| Crystal | Space group | System | Method | Remark | Result |
|---|---|---|---|---|---|
| gas-phase dissociative electron attachment e⁻ + TaEtCl2 → TaEtCl⁻ + Cl | - | - | ωB97M-V//ωB97X-D3(BJ) | not checked against measurements; a ground state's spin is unsure | reaction threshold energy from thermochemistry at 0 K 3.90 eV |
| W₂N | I4₁/amd | randomly placed Si atoms on W sites, W-site fraction 9%, overall site fraction 6.2/100, no phonons, direction-averaged | r2SCAN + Kubo-Greenwood on PBEsol geometries | not checked against measurements; many defects may have changed form on relaxing | residual (zero-temperature) resistivity 118 micro-ohm cm; residual electrical resistivity normalized by defect concentration 19 μΩ cm per % of sites |
| pair of neutral Ti and Sn atoms in vacuum | - | zero of energy at infinitely separated atoms, lowest electronic state obtained | scalar-relativistic PBE0 | not checked against measurements | E_int at R = 2 Å 1.460 eV; E_int at R = 2.2 Å -0.402 eV; E_int at R = 2.4 Å -1.503 eV |
| HCOOH(ads) → COOH(ads) + H(ads) on the Mo(110) surface | - | - | harmonic transition-state theory on r2SCAN+rVV10//rev-vdW-DF2 | the same calculation in rev-vdW-DF2 missed its lab check on barriers | log10 of the forward rate constant in s⁻¹ at 200 °C 10.3; log10 of the forward rate constant in s⁻¹ at 300 °C 10.9; log10 of the forward rate constant in s⁻¹ at 400 °C 11.3; common logarithm of the rate constant of the back reaction in s⁻¹ per site, at 300 °C and unit coverages 4.6; common logarithm of the reaction probability per molecule striking the surface from the gas at 300 °C 0.0 |
| gaseous InMe(PH3) | - | name: methyl(phosphine)indium | B2GP-PLYP-D3(BJ)//ωB97X-D3(BJ) | not checked against measurements; more diffuse functions might bind the anion more | EA (adiabatic) 0.02 eV; vertical detachment energy of the anion 0.08 eV |
| amorphous Si2N2O | - | one N2 molecule, at one cell's lowest site, centred 2.62 Å from the nearest atom of the undisturbed glass, closest contact N to N 2.71 Å | rev-vdW-DF2 on r2SCAN+rVV10 geometries | not checked against measurements; a learned potential made the glass; for the intact gas, which may also react with the glass | solution energy E_sol (gas-phase reference, negative = bound) 0.34 eV |
| the reaction Al(C2H5)2* + TaCl5* → Al(C2H5)2Cl* + TaCl4* on Al-terminated Al3Ta(110) | - | - | rev-vdW-DF2 | this method missed its lab check; the top lies below the separated reactants or products | E_TS − E_IS, with the reactants adsorbed separately as the initial state -0.01 eV |
| OH-terminated α-Al₂O₃(0001) with a bridging OH density of 15.3 nm⁻² | - | ordered monolayer of the silanetriol C11H26O4Si (O-H* + R-Si(OH)3 → O-Si(OH)2R* + H2O, R = 11-hydroxyundecyl), 1-molecule cell, 5.11 molecules/nm² | rev-vdW-DF2 | the silanes aren't cross-linked | gauche defect count of the molecular tails 0 per cell; average number of bonds to the surface 1 per molecule; adsorbate silicon to surface oxygen bond length 1.66 Å |